First-principles data

* Sc6ZnSnN8 (P-42m), Y substituting for Sc (site 2 of 3), 1 in 12: r2SCAN lattice constant a 4.919 Å, lattice constant c 9.630 Å, mean distance from the doped site to its 4 nearest neighbours 2.228 Å, change in volume per atom 1.527 %